Task: estimate the r2SCAN result for monoclinic Cs2La2Ti3O10 [P21/c].
Answer: formation energy per atom -3.29 eV/atom

Q: What does r2SCAN give for tetragonal K2AgSbO4 [P4/mmm]?
A: The volume per atom is 15.9 A^3/atom.

Q: What does r²SCAN+rVV10 give for SrBr2 [Pa-3]?
A: The density ρ is 3.94 g/cm3, the decomposition energy ΔEd (compound minus competing phases) is 45 meV/atom and the cohesive energy is 4.00 eV/atom.
Experimentally, SrBr2 (P4/n) has a cohesive energy of 264.7 kcal/mol. Experimentally, SrBr2 (tetragonal, P4/n) has a density of 4.216 g/cm³ (298 K).

Task: estimate the r2SCAN result for tetragonal Mo2C [I41/amd].
Answer: volume per atom 12.3 A^3/atom